Computed values

Randomly distributed substitutional P on Si sites in NiSi₂ [Fm-3m, no. 225] (concentration 4% on the silicon sublattice, 2.9 per 100 sites overall, frozen ions, orientationally averaged) was studied in PBEsol + Kubo-Greenwood (remark: not checked against measurements; the extrapolation to zero broadening is over 20% unsure), where its residual resistivity ρ0 equals 16.0 μΩ·cm and its concentration-normalised residual resistivity of the defects equals 5.5 μΩ cm per % of sites.

Within HSE06 + a hydrogenic model with r2SCAN's band mass, the N_Se defect in zinc-blende ZnSe [F-43m, no. 216] (remark: the host's gap may be too narrow; not checked against measurements) is found to have an acceptor ionization energy (0/−) of 0.11 eV and a (0/−) acceptor level below the conduction band of 2.31 eV. In experiments on ZnSe (F-43m), the defect level above the valence band is 120 meV (for N, acceptor, approximate ionization energy) and the defect level above the valence band is 114 meV, or 0.114 eV (for N, acceptor, LPE and OMCVD-grown, photoluminescence).

Within DFT-HSE06, a-In-Ga-Zn-O with an In:Ga:Zn atomic ratio of 1:4:1 (remark: a learned potential made the glass; not checked against measurements) is found to have an average effective mass of electrons of 0.285 m_0.

F on C's site next to a vacancy of C in 4H-SiC [P63mc] (4H polytype, charge -1, on the C site with 4 Si at 1.89 Å, atom: C with 4 Si at 1.85 to 2.20 Å, 2.8 Å from the defect) was studied in r2SCAN ΔSCF (remark: such values missed their lab check), where its C 1s core-level shift relative to the same site in the perfect crystal equals -0.86 eV, its ΔEB(C 1s) relative to the perfect-crystal C site average equals -0.89 eV, its initial-state contribution to the C 1s core-level shift relative to the same site in the perfect crystal equals -0.51 eV and its final-state relaxation contribution to the C 1s BE shift from the perfect-lattice value at the same site equals -0.35 eV.

An In atom (bonded to 6 O; 3.96 Å from the defect) at an O vacancy (charge 0; the missing O was bonded to 1 In, 1 Ga and 2 Zn; nearest metals Zn at 2.1 Å, Ga at 2.2 Å, In at 2.3 Å, Zn at 2.4 Å and Zn at 3.0 Å) in amorphous InGaZnO4 of low density (4.75 g/cm³) was studied in LAK on r2SCAN geometries (remark: such values missed their lab check, which had only other elements; a learned potential made the glass), where its ¹¹⁵In quadrupolar coupling constant C_Q equals 156 MHz.

Within PBE0-D3(BJ), gaseous Ti(NH2)3(NMe2) is found to have a dipole moment μ of 0.41 D, an energy of the highest occupied molecular orbital of -6.33 eV, a calculated E_LUMO − E_HOMO of 5.83 eV, a ZPVE of 408.9 kJ mol⁻¹, a S° at T = 298 K of 455 J/(mol K) and a strongest IR band position (harmonic) of 713 cm⁻¹.

the reaction N2* → 2 N* on Mo/N-terminated β-Mo2N(001) was studied in rev-vdW-DF2 (remark: not checked against measurements), where its reaction energy E_rxn, non-interacting separate adsorbates equals -1.16 eV.

Within RPBE//r2SCAN+rVV10, the reaction Si-H* + WF6 → Si-WF5* + HF (ligand exchange on a hydrogen-ended surface) on Si0.5Ge0.5(100)-(2×1), with one H on each dimer atom (1.22 nm² cell) (remark: not checked against measurements; a higher saddle may lie on the way; one random arrangement of the alloy) is found to have a surface reaction barrier from the adsorbed reactant, E_act of 1.99 eV, an apparent activation energy (TS relative to the separated reactants) of 2.21 eV, an energy barrier of the reverse surface reaction, from adsorbed products of 0.55 eV and an overall kinetic barrier for reaction and desorption (largest cumulative climb between any state and a later one) of 2.21 eV.

the aqueous reaction of H₃PO₄ with Si(NH₂)F₂–NH₂ (a molecular model of silicon nitride) to cleave the Si–N linkage (3 extra explicit H2O, [etchant] = 1 M, associative pathway) was studied in PBE0-D3(BJ)/SMD//B3LYP-D4 (remark: this method missed its lab check; in ωB97M-V/SMD it lies below a neighboring minimum, so is no barrier from that side), where its ΔG of TS2 vs. separated reactants (H transfer, 25 °C) equals 18.4 kJ mol⁻¹ and its Gibbs free energy change from the isolated reactants to the fifth transition state, which involves 2 hydrogen transfers, at 25 °C equals -82.7 kJ mol⁻¹.

A Zn atom (neighbours O at 1.91, 1.96, 2.02 and 2.18 Å; H at 1.74 Å; nearest metal Zn at 2.65 Å; 1.74 Å from the defect) at interstitial H (charge 0; as H on metal; nearest metals Zn at 1.7 Å, Zn at 2.2 Å, Zn at 2.6 Å, In at 2.6 Å and Zn at 2.6 Å) in amorphous In-Zn mixed oxide with a molar In-to-Zn ratio of 1:5 was studied in DFT-r2SCAN (remark: a learned potential made the glass; this form is never the stable one in HSE06), where its s contribution to the local spin moment in the PAW sphere equals 0.001 electrons, its on-site p spin magnetisation within the PAW radius equals 0.004 electrons and its local d spin magnetization in the PAW sphere equals 0.060 electrons.

Within rev-vdW-DF2//PBE0-D3(BJ), the gas-phase reaction CH3CHCH2 → CH2CHCH2 + H is found to have a reaction enthalpy ΔrH at T = 298 K of 357.1 kJ mol⁻¹.

Within ωB97M-V//ωB97X-D3(BJ), the gas-phase protolysis Mo(N(CH3)2)4 + CH3OH → Mo(N(CH3)2)3(CH3O) + HN(CH3)2 (remark: this method missed its lab check on transition metals' reaction enthalpies) is found to have an enthalpy change of the reaction at 298 K of -17.4 kJ mol⁻¹, a reaction Gibbs energy ΔrG at 100 °C and 1 bar of -27.5 kJ mol⁻¹, a reaction Gibbs energy ΔrG at 200 °C and 1 bar of -30.1 kJ mol⁻¹, a reaction Gibbs energy ΔrG at 300 °C and 1 bar of -32.6 kJ mol⁻¹ and a reaction Gibbs energy ΔrG at 400 °C and 1 bar of -35.0 kJ mol⁻¹.